Computed values

Task: estimate the DFT (PBEsol) result for Y2Rh4In3 [P-3m1].
Answer: theoretical density 9.472 g/cc, average nearest-neighbor distance 2.783 Å, lattice constant a 4.634 Å, length of lattice vector c 8.803 Å and average distance from the Rh site to its first coordination shell 2.922 Å

Q: What does DFT (r2SCAN) give for InAl3NAs3 [P3m1]?
A: The theoretical density is 4.323 g/cc, the average nearest-neighbor distance is 2.332 Å, the lattice constant a is 3.863 Å, the length of lattice vector c is 12.92 Å and the mean distance d_avg of the 4 nearest atoms from the N site is 2.247 Å.

Q: What does DFT (r2SCAN) give for Cd2SbPO6 [Cmcm]?
A: The theoretical density is 5.432 g/cc, the average nearest-neighbor distance is 1.828 Å, the lattice constant a is 8.588 Å, the cell parameter along the b axis is 12.54 Å, the length of lattice vector c is 5.379 Å and the mean distance d_avg of the 5 nearest atoms from the Cd site is 2.257 Å.

Task: estimate the DFT (PBEsol) result for UNi2P2 [P4/nmm].
Answer: theoretical density 10.04 g/cc, average nearest-neighbor distance 2.379 Å, lattice constant a 3.971 Å and average distance from the Ni site to its first coordination shell 2.256 Å

Task: estimate the DFT (r2SCAN) result for Ta3Co7MoAl [P3m1] (remark: doubtful).
Answer: theoretical density 11.54 g/cc, average nearest-neighbor distance 2.476 Å, lattice constant a 4.778 Å, length of lattice vector c 7.850 Å and mean distance d_avg of the 6 nearest atoms from the Mo site 2.464 Å

Task: estimate the DFT (PBEsol) result for Rb3SiTe3 [C2/m].
Answer: theoretical density 3.966 g/cc, average nearest-neighbor distance 2.965 Å, lattice constant a 9.833 Å, cell parameter along the b axis 14.07 Å, length of lattice vector c 9.010 Å and conventional unit-cell parameter β 116.3 deg

Q: What does DFT (r2SCAN) give for Mo3Ir2 [P4/mmm]?
A: The theoretical density is 14.79 g/cc, the average nearest-neighbor distance is 2.726 Å, the lattice constant a is 2.736 Å, the length of lattice vector c is 20.17 Å and the average distance from the Mo site to its first coordination shell is 2.825 Å.

Q: What does DFT (r2SCAN) give for BeMn3Te4 [P-4m2] (remark: not the ground state)?
A: The theoretical density is 4.773 g/cc, the average nearest-neighbor distance is 2.661 Å, the lattice constant a is 4.324 Å, the length of lattice vector c is 12.73 Å and the mean distance d_avg of the 4 nearest atoms from the Mn site is 2.739 Å.

Q: What does hybrid DFT (HSE06) give for KGeBiI6 [P312]?
A: The theoretical density is 4.322 g/cc, the average nearest-neighbor distance is 3.088 Å, the lattice constant a is 7.817 Å, the length of lattice vector c is 7.856 Å and the mean distance d_avg of the 6 nearest atoms from the K site is 3.594 Å.

Task: estimate the DFT (r2SCAN) result for K4NiO4 [C2/m].
Answer: theoretical density 2.939 g/cc, average nearest-neighbor distance 2.188 Å, lattice constant a 8.823 Å, cell parameter along the b axis 6.227 Å, length of lattice vector c 5.923 Å and conventional unit-cell parameter β 104.2 deg

Q: What does DFT (r2SCAN) give for IrAgNi2Al4 [R-3m]?
A: The theoretical density is 8.218 g/cc, the average nearest-neighbor distance is 2.517 Å, the lattice constant a is 4.212 Å, the length of lattice vector c is 20.73 Å and the mean distance d_avg of the 8 nearest atoms from the Ag site is 2.616 Å.

Task: estimate the DFT (r2SCAN) result for Hg2SnS2Te [P3m1].
Answer: theoretical density 8.107 g/cc, average nearest-neighbor distance 2.845 Å, lattice constant a 4.112 Å, length of lattice vector c 9.954 Å and mean distance d_avg of the 6 nearest atoms from the Hg site 2.885 Å

Task: estimate the r2SCAN+D3(BJ) result for Zr2NbWS8 [Imm2].
Answer: theoretical density 4.818 g/cc, average nearest-neighbor distance 2.467 Å, lattice constant a 3.403 Å, cell parameter along the b axis 24.55 Å, length of lattice vector c 5.903 Å and mean distance d_avg of the 6 nearest atoms from the W site 2.445 Å

Task: estimate the DFT (r2SCAN) result for ScCu3P2 [P-3m1].
Answer: theoretical density 5.931 g/cc, average nearest-neighbor distance 2.404 Å, lattice constant a 3.879 Å, length of lattice vector c 6.393 Å and mean distance d_avg of the 14 nearest atoms from the Sc site 2.934 Å

Task: estimate the DFT (r2SCAN) result for LaZn3O4 [Pm-3n].
Answer: theoretical density 6.579 g/cc, average nearest-neighbor distance 2.131 Å, lattice constant a 5.862 Å and mean distance d_avg of the 4 nearest atoms from the Zn site 2.073 Å

Q: What does r2SCAN+rVV10 give for HfNbS4 [P-3m1]?
A: The theoretical density is 5.287 g/cc, the average nearest-neighbor distance is 2.509 Å, the lattice constant a is 3.511 Å, the length of lattice vector c is 23.51 Å and the mean distance d_avg of the 3 nearest atoms from the S site is 2.509 Å.

Q: What does DFT (PBEsol) give for Ti3NbRu2 [P4/mmm]?
A: The theoretical density is 8.081 g/cc, the average nearest-neighbor distance is 2.664 Å, the lattice constant a is 3.054 Å, the length of lattice vector c is 9.663 Å and the mean distance d_avg of the 13 nearest atoms from the Ru site is 2.799 Å.

Task: estimate the hybrid DFT (HSE06) result for Ag3YGa2Se6 [I-4].
Answer: theoretical density 5.267 g/cc, average nearest-neighbor distance 2.511 Å, lattice constant a 6.051 Å, length of lattice vector c 35.33 Å and mean distance d_avg of the 4 nearest atoms from the Y site 2.730 Å

Q: What does DFT (PBEsol) give for WO2 [I41/amd]?
A: The theoretical density is 11.16 g/cc, the average nearest-neighbor distance is 1.983 Å, the lattice constant a is 3.964 Å, the length of lattice vector c is 8.173 Å and the minimum distance from W to any other atom is 1.983 Å.
In experiments on WO2 (P21/c), the density is 10.8 g/cm³.

Task: estimate the HSE06+D3 result for C10H7F2NO3S [P-1].
Answer: theoretical density 1.578 g/cc, average nearest-neighbor distance 1.220 Å, lattice constant a 4.559 Å, cell parameter along the b axis 7.291 Å, length of lattice vector c 17.60 Å and average distance from the F site to its first coordination shell 1.319 Å

Task: estimate the DFT (r2SCAN) result for ordered Al0.5Ga0.5Ni3 [P4/mmm].
Answer: theoretical density 8.453 g/cc, average nearest-neighbor distance 2.495 Å, lattice constant a 3.532 Å, length of lattice vector c 7.066 Å and mean distance d_avg of the 12 nearest atoms from the Al site 2.495 Å

Q: What does DFT (r2SCAN) give for TaSn [I4/mmm]?
A: The theoretical density is 11.08 g/cc, the average nearest-neighbor distance is 2.863 Å, the lattice constant a is 3.449 Å, the length of lattice vector c is 15.11 Å and the mean distance d_avg of the 13 nearest atoms from the Ta site is 3.065 Å.

Q: What does r2SCAN+rVV10 give for WPBi [I4/mmm]?
A: The theoretical density is 11.58 g/cc, the average nearest-neighbor distance is 2.694 Å, the lattice constant a is 3.235 Å, the length of lattice vector c is 23.23 Å and the mean distance d_avg of the 9 nearest atoms from the P site is 2.823 Å.

Q: What does DFT (r2SCAN) give for Ti2Sb [P63/mmc]?
A: The theoretical density is 6.648 g/cc, the average nearest-neighbor distance is 2.755 Å, the lattice constant a is 4.752 Å, the length of lattice vector c is 5.555 Å and the mean distance d_avg of the 11 nearest atoms from the Sb site is 2.931 Å.